Simulation summary

| Formula | Case | Functional | Remark | Result |
|---|---|---|---|---|
| Ti-alloyed polar Pca2₁ Hf$_{0.5}$Zr$_{0.5}$O$_{2}$ with Ti on 6.25% of cation sites | (001) growth plane, -3% biaxial strain, disorder represented by a single quasi-random Hf$_{15}$Zr$_{15}$Ti$_{2}$O$_{64}$ supercell | r²SCAN+rVV10 | - | Ti effective coordination number 6.3; average first-shell bond length of Ti 2.013 Å; Hf effective coordination number 6.8; average first-shell bond length of Hf 2.107 Å; Zr effective coordination number 6.7; average first-shell bond length of Zr 2.118 Å |
| Ti-alloyed polar Pca2₁ HfO$_{2}$ with Ti on 9.38% of cation sites | fully relaxed, single Hf$_{29}$Ti$_{3}$O$_{64}$ SQS | r²SCAN+rVV10 | - | Ti effective coordination number 5.8; average first-shell bond length of Ti 2.006 Å; Hf effective coordination number 6.8; average first-shell bond length of Hf 2.127 Å; O effective coordination number 3.4; average first-shell bond length of O 2.113 Å |
| RP Sr$_{2}$TiO$_{4}$ | (001) epilayer with -0.5% biaxial strain, sp. gr. I4/mmm | r²SCAN+rVV10 | not checked against measurements | effective coordination number (ECoN) of Ti 6; max. Ti displacement from ideal site 0.00 Å; max. O displacement from ideal site 0.04 Å |
| Ti-alloyed polar Pca2₁ ZrO$_{2}$ with Ti on 6.25% of cation sites | (001) growth plane, +1% biaxial strain, disorder represented by a single quasi-random Zr$_{30}$Ti$_{2}$O$_{64}$ supercell | r²SCAN+rVV10 | - | Ti effective coordination number 5.4; average first-shell bond length of Ti 1.983 Å; Zr effective coordination number 6.6; average first-shell bond length of Zr 2.147 Å; O effective coordination number 3.3; average first-shell bond length of O 2.134 Å |
| t-phase HfO$_{2}$ (space group P42/nmc) with 6.25 cation% Ti | epitaxially strained to the (111) plane of the polar phase at -1% biaxial strain, in its own lowest-energy orientation, single Hf$_{30}$Ti$_{2}$O$_{64}$ SQS | r²SCAN+rVV10 | the tetragonal cell is distorted, and is tetragonal only on average | Ti effective coordination number 4.3; average first-shell bond length of Ti 1.887 Å; Hf effective coordination number 6.5; average first-shell bond length of Hf 2.126 Å; O effective coordination number 3.2; average first-shell bond length of O 2.110 Å |